Relaxed structures from a DFT study of these cases:
- RuO4 adsorbed on hydroxylated monoclinic HfO2(-111), with 2.3 terminal OH and 2.3 bridging OH per nm²
- the reaction O-H* + RuO4 → O-RuO3(OH)* on hydroxylated monoclinic HfO2(-111), with 2.3 terminal OH and 2.3 bridging OH per nm²

They can include metastable forms and reference structures, such as a clean host or a free molecule. Learned potentials proposed many of the starting structures, and made any amorphous part.

A slab (H12Hf36O82Ru), relaxed in r2SCAN+rVV10 with the first 45 atoms held:
131
Lattice="11.8704 0 0 -4.9449 11.0328 0 0 0 27.5" pbc="T T F"
H 5.751 0.775 6.004
H 0.148 4.439 6
H 6.411 8.122 6.001
O 6.536 0.742 6.556
O 0.933 4.409 6.553
O 7.196 8.091 6.554
H 7.313 2.317 6.789
H 1.708 5.995 6.787
H -3.897 9.674 6.787
O 7.827 3.063 7.194
O 2.221 6.74 7.193
O -3.384 10.418 7.194
O 10.59 0.437 7.717
O 4.985 4.115 7.717
O -0.62 7.793 7.717
O 4.18 0.523 7.891
O -1.425 4.201 7.891
O 4.84 7.878 7.891
O 1.743 1.992 8.309
Hf 9.5 2.307 8.263
O 8.008 5.67 8.308
Hf 3.895 5.984 8.263
O 2.403 9.348 8.307
Hf -1.71 9.662 8.263
Hf 6.26 0.164 8.485
O 8.253 0.694 8.528
Hf 3.756 2.563 8.468
Hf 0.655 3.841 8.484
O 2.648 4.372 8.528
Hf -1.849 6.241 8.467
Hf 6.92 7.519 8.484
O -2.957 8.05 8.527
Hf 4.416 9.918 8.467
Hf 0.508 0.409 8.787
Hf 6.774 4.087 8.787
Hf 1.168 7.764 8.787
O 5.817 2.116 9.188
O 0.213 5.793 9.187
O 6.478 9.47 9.187
O -0.556 2.245 9.378
O 5.71 5.923 9.378
O 0.104 9.6 9.378
O 8.502 3.201 9.728
O 2.897 6.879 9.728
O -2.708 10.556 9.728
O 3.706 2.788 10.426
O -1.912 6.444 10.431
O 4.372 10.125 10.446
O 6.622 0.144 10.796
O 1.005 3.831 10.772
O 7.279 7.523 10.808
O 6.468 3.984 10.937
O 0.861 7.665 10.941
O 0.202 0.285 10.952
Hf 5.494 1.978 11.289
Hf -0.116 5.651 11.282
Hf 6.158 9.335 11.307
Hf -0.268 2.279 11.538
O 4.214 0.42 11.557
O -1.384 4.078 11.603
Hf 5.995 5.967 11.566
O 4.881 7.771 11.601
Hf 0.378 9.648 11.581
O 9.632 1.655 11.696
Hf 8.51 3.476 11.747
O 4.032 5.373 11.704
Hf 2.897 7.185 11.747
O -1.598 9.04 11.686
Hf -2.695 10.861 11.749
Hf 8.354 0.105 12.002
Hf 2.757 3.812 11.963
Hf -2.844 7.475 11.998
O 1.77 1.82 12.319
O 8.033 5.453 12.344
O 2.419 9.151 12.369
O 7.226 1.951 12.5
O 1.628 5.64 12.481
O -3.977 9.309 12.597
O 4.552 3.001 12.832
O -1.067 6.647 12.83
O 5.213 10.267 12.911
O -0.275 2.535 13.566
O 6.028 6.315 13.613
O 0.381 9.981 13.595
O 8.81 3.493 13.911
O 3.191 7.194 13.92
O -2.354 10.95 13.86
O 2.438 3.694 14.048
O 8.028 0.023 14.083
O -3.198 7.308 14.074
Hf 1.489 1.703 14.467
Hf 7.782 5.351 14.466
Hf 2.057 9.073 14.505
O 0.012 5.027 14.721
O 5.573 1.419 14.811
Hf 7.565 1.924 14.822
Hf 4.507 3.24 14.788
Hf 1.971 5.602 14.8
Hf -1.112 6.834 14.787
Hf -3.492 9.326 14.813
O 0.261 0.094 14.896
Hf 5.171 10.602 14.854
Hf -1.253 3.44 15.042
O 6.517 3.807 14.992
O 0.905 7.429 14.992
Hf 4.909 7.153 15.068
O -1.442 8.827 15.096
Hf -0.694 10.867 15.174
O 6.374 8.752 15.286
O 9.679 1.551 15.436
O 4.078 5.279 15.418
O 3.9 9.062 15.458
O 3.251 1.786 15.557
O -2.323 5.274 15.558
O 0.433 2.68 16.096
O 6.839 6.325 16.135
O 1.053 10.071 16.126
H 0.953 3.425 16.498
O -2.44 10.469 16.512
H 1.574 10.805 16.54
O 1.714 4.991 16.72
O -3.325 8.041 16.696
O 7.325 1.354 16.755
H 2.092 0.201 16.929
H -2.914 8.786 17.19
H 8.121 1.317 17.292
H 2.492 4.992 17.283
O 4.987 7.458 17.286
Ru 6.721 7.63 17.466
O 6.819 9.242 18.005
O 7.195 6.74 18.801
